First-principles data

| formula | case | method | remark | vertical (0 → -1) level relative to the valence band maximum of 4H-SiC [eV] | relaxation energy after the vertical transition from charge 0 to -1 [eV] | vertical (-1 → 0) level relative to the valence band maximum of 4H-SiC [eV] | relaxation energy after the vertical transition from charge -1 to 0 [eV] | ΔQ (0/-1) [amu^½ Å] |
|---|---|---|---|---|---|---|---|---|
| vacant C site near the interface of SiO2 on 4H-SiC(11-20) | 4H-SiC region, 5.3 Å from interface no. 1, 4 Si in the site's first coordination shell | hybrid DFT (HSE06) | one site in one model; a metastable level; this method missed its lab check | 3.32 | 0.50 | 2.23 | 0.59 | 2.3 |